formula & system & functional & remark & result \\
\hline
6-atom Mo nucleus on a Pt(111) substrate & lowest flat-lying form & r2SCAN+rVV10 & the program warned about an electronic state & shortest Mo-Mo distance within the cluster 2.21 Å; shortest distance to a surface Pt atom 2.53 Å; net Bader charge on the cluster 2.93 e; net Hirshfeld spin moment on the cluster 0.8 μB; adhesion energy against the free cluster frozen in this shape (positive if bound) 17.88 eV \\
5-atom Mo cluster on the bare α-MoO$_3$(010) surface & lowest flat-lying form & r2SCAN+rVV10 & - & shortest Mo-Mo distance within the cluster 2.42 Å; shortest distance to a surface O atom 1.91 Å; net Bader charge on the cluster 5.71 e; net Hirshfeld spin moment on the cluster 0.4 μB; adhesion energy against the free cluster frozen in this shape (positive if bound) 16.80 eV \\